First-principles data

crystal, system, theory, remark, result
amorphous In-Ga-Zn-O (In:Ga:Zn = 10:1:1), "In atom (bonded to 5 O; 3.08 Å from the defect) at an O vacancy (charge 0; the missing O was bonded to 3 In; nearest metals In at 1.7 Å, In at 2.1 Å, In at 2.1 Å, In at 3.1 Å and In at 3.6 Å)", r2SCAN, "such values missed their lab check, which had only other elements; a learned potential made the glass; the sign means little, as η is near 1", quadrupole coupling C_Q of ¹¹⁵In -191 MHz; field-gradient asymmetry η 0.97
amorphous InGaZnO4, "In atom (with a share of the trapped electrons; neighbours O at 2.06, 2.10, 2.20 and 2.35 Å; nearest metal Ga at 2.63 Å; 2.16 Å from the defect) at an O vacancy (charge 0; the missing O was bonded to 1 In and 2 Ga; nearest metals Ga at 1.9 Å, In at 2.2 Å, Ga at 3.0 Å, In at 3.0 Å and Zn at 3.5 Å)", LAK on r2SCAN geometries, "such values missed their lab check, which had only other elements; a learned potential made the glass; includes a lasting rearrangement of the glass", quadrupole coupling C_Q of ¹¹⁵In 324 MHz; field-gradient asymmetry η 0.36
amorphous In-Ga-Zn-O (In:Ga:Zn = 2:2:1), "In atom (bonded to 5 O; 2.66 Å from the defect) at interstitial H (charge -1; as a hydroxyl; nearest metals Zn at 2.5 Å, Ga at 2.5 Å, In at 2.7 Å, Ga at 2.8 Å and Ga at 2.8 Å)", r2SCAN, "such values missed their lab check, which had only other elements; a learned potential made the glass; metals trap two of the electrons, and in HSE06 such forms are almost never as stable as charge +1", quadrupole coupling C_Q of ¹¹⁵In 264 MHz; field-gradient asymmetry η 0.66
amorphous In-Ga-Zn-O (In:Ga:Zn = 2:1:1), "In atom (bonded to 5 O and 1 H; to 6 O without the defect; 2.07 Å from the defect) at interstitial H (charge -1; as H on metal; nearest metals Zn at 1.7 Å, Zn at 1.8 Å, In at 2.1 Å, In at 3.1 Å and In at 3.3 Å)", LAK on r2SCAN geometries, "such values missed their lab check, which had only other elements; a learned potential made the glass; usually not the lowest form at this charge", quadrupole coupling C_Q of ¹¹⁵In -167 MHz
amorphous In-Ga-Zn-O (In:Ga:Zn = 3:1:2), "In atom (bonded to 6 O; 3.68 Å from the defect) at an O vacancy (charge +2; the missing O was bonded to 1 In, 2 Ga and 1 Zn; nearest metals Zn at 2.0 Å, In at 2.1 Å, Ga at 2.2 Å, Ga at 2.3 Å and In at 3.7 Å)", r2SCAN, "such values missed their lab check, which had only other elements; a learned potential made the glass; includes a lasting rearrangement of the glass", quadrupole coupling C_Q of ¹¹⁵In 195 MHz; field-gradient asymmetry η 0.52
amorphous In-Ga-Zn-O (In:Ga:Zn = 4:2:3), "In atom (bonded to 4 O; to 5 O without the defect; 3.82 Å from the defect) at an O vacancy holding one H (charge -1; as H on metal; the missing O was bonded to 1 In, 1 Ga and 2 Zn; nearest metals Ga at 1.7 Å, Zn at 2.1 Å, In at 2.5 Å, Zn at 2.9 Å and Zn at 3.5 Å)", HSE06 on r2SCAN geometries, "such values missed their lab check, which had only other elements; a learned potential made the glass; it may ionize in a larger cell; metals trap two of the electrons, and in HSE06 such forms are almost never as stable as charge +1", quadrupole coupling C_Q of ¹¹⁵In 272 MHz
amorphous In-Ga-Zn-O (In:Ga:Zn = 2:1:2), "In atom (bonded to 5 O; to 6 O without the defect; 2.37 Å from the defect) at an O vacancy (charge +2; the missing O was bonded to 2 In, 1 Ga and 1 Zn; nearest metals Zn at 2.0 Å, Ga at 2.4 Å, In at 2.4 Å, In at 2.4 Å and Zn at 3.2 Å)", LAK on r2SCAN geometries, "such values missed their lab check, which had only other elements; a learned potential made the glass; includes a lasting rearrangement of the glass", quadrupole coupling C_Q of ¹¹⁵In -267 MHz
amorphous In-Ga-Zn oxide (In:Ga:Zn = 5:1:3), "In atom (bonded to 5 O; 3.59 Å from the defect) at an O vacancy holding two H (charge +2; as one H on metal and a hydroxyl; the missing O was bonded to 3 In and 1 Zn; nearest metals In at 2.1 Å, In at 2.1 Å, In at 2.6 Å, Zn at 2.7 Å and In at 3.6 Å)", HSE06 on r2SCAN geometries, "such values missed their lab check, which had only other elements; a learned potential made the glass; includes a lasting rearrangement of the glass", quadrupole coupling C_Q of ¹¹⁵In -174 MHz
amorphous In-Ga-Zn-O (In:Ga:Zn = 1:3:2), "In atom (bonded to 5 O; 3.42 Å from the defect) at an O vacancy (charge 0; the missing O was bonded to 1 In, 1 Ga and 1 Zn; nearest metals Ga at 1.4 Å, Zn at 1.6 Å, In at 2.4 Å, Ga at 3.1 Å and In at 3.4 Å)", HSE06 on r2SCAN geometries, "such values missed their lab check, which had only other elements; a learned potential made the glass", quadrupole coupling C_Q of ¹¹⁵In -283 MHz
amorphous In-Ga-Zn-O (In:Ga:Zn = 4:1:1), "In atom (bonded to 6 O; 2.93 Å from the defect) at interstitial H (charge +1; as a hydroxyl; nearest metals Zn at 2.3 Å, In at 2.6 Å, Ga at 2.7 Å, In at 2.7 Å and In at 2.9 Å)", r2SCAN, "such values missed their lab check, which had only other elements; a learned potential made the glass; includes a lasting rearrangement of the glass", quadrupole coupling C_Q of ¹¹⁵In -232 MHz; field-gradient asymmetry η 0.84
amorphous oxide of In and Zn in the atomic ratio 1:2, "In atom (bonded to 6 O; 3.59 Å from the defect) at interstitial H (charge -1; as a hydroxyl; nearest metals In at 2.6 Å, Zn at 2.7 Å, In at 2.8 Å, Zn at 2.8 Å and Zn at 2.9 Å)", HSE06 on r2SCAN geometries, "such values missed their lab check, which had only other elements; a learned potential made the glass; metals trap two of the electrons, and in HSE06 such forms are almost never as stable as charge +1; includes a lasting rearrangement of the glass", quadrupole coupling C_Q of ¹¹⁵In 300 MHz
amorphous In-Ga-Zn-O (In:Ga:Zn = 1:3:6), "In atom (bonded to 5 O; 3.84 Å from the defect) at an O vacancy holding one H (charge +1; as H on metal; the missing O was bonded to 1 Ga and 3 Zn; nearest metals Ga at 1.7 Å, Zn at 2.1 Å, Zn at 2.4 Å, Zn at 2.8 Å and Zn at 3.3 Å)", r2SCAN, "such values missed their lab check, which had only other elements; a learned potential made the glass; the sign means little, as η is near 1", quadrupole coupling C_Q of ¹¹⁵In 177 MHz; field-gradient asymmetry η 0.90
amorphous oxide of In and Zn in the atomic ratio 1:1, "In atom (bonded to 5 O; 2.36 Å from the defect) at an O vacancy (charge 0; the missing O was bonded to 4 In; nearest metals In at 1.9 Å, In at 2.1 Å, In at 2.2 Å, In at 2.4 Å and Zn at 3.5 Å)", r2SCAN, "such values missed their lab check, which had only other elements; a learned potential made the glass; it may ionize in a larger cell", quadrupole coupling C_Q of ¹¹⁵In 159 MHz; field-gradient asymmetry η 0.50
amorphous In2O3, "In atom (bonded to 5 O; 3.17 Å from the defect) at interstitial H (charge -1; as a hydroxyl; nearest metals In at 2.5 Å, In at 2.5 Å, In at 2.6 Å, In at 2.8 Å and In at 2.8 Å)", r2SCAN, "such values missed their lab check, which had only other elements; a learned potential made the glass; it may ionize in a larger cell; metals trap two of the electrons, and in HSE06 such forms are almost never as stable as charge +1; includes a lasting rearrangement of the glass", quadrupole coupling C_Q of ¹¹⁵In 155 MHz; field-gradient asymmetry η 0.61
amorphous oxide of In and Zn in the atomic ratio 2:1, "In atom (bonded to 5 O at 2.05 to 2.28 Å), pristine, quenched model 1", r2SCAN, "such values missed their lab check, which had only other elements; a learned potential made the glass", quadrupole coupling C_Q of ¹¹⁵In -224 MHz; field-gradient asymmetry η 0.18
amorphous In-Ga oxide (In:Ga = 3:1), "In atom (bonded to 5 O at 2.07 to 2.23 Å), defect-free, quenched sample 4", HSE06 on r2SCAN geometries, "such values missed their lab check, which had only other elements; a learned potential made the glass", quadrupole coupling C_Q of ¹¹⁵In 138 MHz